SbO2 (P-6m2, hexagonal) | r²SCAN | density: 5.24 g/cm³ | energy above the convex hull of competing phases: 218 meV/atom | cohesive energy of the solid: 4.02 eV per atom; vs measured: SbO2 (phase not stated): density 6.695 g/cm³ (specific gravity), cohesive energy 4.1853 eV per atom (0 K)
ZnScO (P-3, trigonal) | r²SCAN | density: 5.02 g/cm³ | energy above the convex hull of competing phases: 73 meV/atom | cohesive energy of the solid: 5.01 eV per atom | DOS at E_F: 0.25 per eV per atom
CuSn2Bi3 (P4/mmm) | r²SCAN+rVV10 | density: 9.66 g/cm³ | energy above the convex hull of competing phases: 267 meV/atom | cohesive energy of the solid: 2.86 eV per atom | DOS at E_F: 0.45 per eV per atom
BaZnTi2N4 (P213, cubic) | r²SCAN | density: 5.02 g/cm³ | energy above the convex hull of competing phases: 27 meV/atom | cohesive energy of the solid: 5.27 eV per atom